[r2SCAN+U] brannerite-type MnV2O6 (C2/m): density = 4.13 g/cm³, energy above competing phases = -17 meV/atom
[r2SCAN+rVV10] FI13Nb6 (Aea2, No. 41): density = 5.35 g/cm³, energy above competing phases = 29 meV/atom, cohesive energy = 3.79 eV/atom
[GGA-PBEsol] Nb4S4Ta(130) surface (I4/m, No. 87): work function = 3.8 eV
[r2SCAN+rVV10] Mg3SiTe (R-3m): density = 2.95 g/cm³, energy above competing phases = 36 meV/atom, cohesive energy = 3.05 eV/atom
[r²SCAN] Y2Cu15 (R-3m), (0001) surface: surface energy = 1.2 J/m2
[r2SCAN+rVV10] B42KMg12Sc12 (P6/mmm, No. 191): volume = 12 Å³/atom
[r²SCAN] Cs2HfO3 (Cmce, No. 64): shear modulus = 12 GPa, Young's modulus = 32 GPa
[GGA-PBEsol] CaGa2Mg3Pt2 (P3m1, No. 156): magnetic moment = 0.0 μB/atom
[r²SCAN] Fe3GaSi2 (P6/mmm, No. 191): shear modulus = 98 GPa, Young's modulus = 241 GPa
[r²SCAN] GaNdO12Pb2SrTi3 (P1, No. 1): density = 7.24 g/cm³, energy above competing phases = 22 meV/atom
[r²SCAN] AsP3Rh7 (I4/mmm, No. 139): calculated band gap = 0.0 eV
[r²SCAN] AuNa3O2 (P42/mnm, No. 136): density = 4.65 g/cm³, energy above competing phases = -30 meV/atom, cohesive energy = 3.26 eV/atom
[HSE] InS6Sc3 (R3, No. 146): calculated band gap = 2.4 eV
[r²SCAN] NbSi (I41/amd, No. 141): formation energy = -0.6 eV/atom
[r²SCAN] FeHf5Sb2 (I4/mcm, No. 140): density = 12.07 g/cm³, energy above competing phases = 18 meV/atom, cohesive energy = 5.64 eV/atom, states at Fermi level = 0.74 per eV per atom
[r2SCAN+rVV10] InN3SnZn (C222, No. 21): magnetic moment = 0.0 μB/atom
[r²SCAN] MnPd2Zn (I4/mmm, No. 139): shear modulus = 62 GPa, Young's modulus = 164 GPa
[RPBE] Li8Ga (I4/mmm), (110) surface: adsorption energy of N by RPBE = -0.77 eV
[r2SCAN+rVV10] zincblende cadmium sulfide(110) surface (F-43m, No. 216): semilocal electron affinity = 4.78 eV, semilocal ionisation energy = 6.29 eV [experimental value: CdS (P63mc): electron affinity = 4.5 eV; CdS (phase not stated): ionisation energy = 6.7 eV (single crystal, (110) face, 1x1 surface)]
[r²SCAN] C4Si5 (P-4m2, No. 115): formation energy = -0.2 eV/atom
[HSE06 with spin-orbit coupling] In5LiS4Se4 (P-42m, No. 111): calculated band gap = 2.0 eV
[r²SCAN] Ag5Sr2Zn5 (Pmmm, No. 47): magnetic moment = 0.0 μB/atom
[r2SCAN+U] manganese(II) oxide (I-4m2, No. 119): magnetic moment = 0.0 μB/atom
[G0W0@r2SCAN] gallium oxide (R-3m, No. 166): calculated band gap by G0W0 = 4.90 eV [experimental value: Ga2O3 (C2/m): band gap = 4.9 eV (direct)]
[HSE] CoO7Sn3 (P-1, No. 2): calculated band gap = 1.9 eV
[r²SCAN] Al2CaS2Te2 (R-3m, No. 166): formation energy = -1.3 eV/atom
[r²SCAN] H16Ru3Sr5 (R3m, No. 160): shear modulus = 34 GPa, Young's modulus = 85 GPa
[r²SCAN] O6VW2 (P42/mnm, No. 136): bulk modulus = 267 GPa
[r2SCAN+rVV10] Cs2MnSe2 (P42/m, No. 84): bulk modulus = 8 GPa
[HSE] lithium bicarbonate (P21, No. 4): calculated least direct gap = 8.13 eV
[r²SCAN] Al2CuN4V (I-4, No. 82): formation energy = -1.0 eV/atom
[r²SCAN] BeHoSi (P-6m2, No. 187): formation energy = -0.7 eV/atom